Computed values

## Ag_Cu at the (211) twin boundary in θ-CuAl2, solute on the Cu site 3.1 Å away from the interface plane, boundary area of 0.74 nm² per solute atom
r²SCAN results
remark: not checked against measurements
E_seg relative to a substitutional site in bulk CuAl2 (negative if bound): 0.08 eV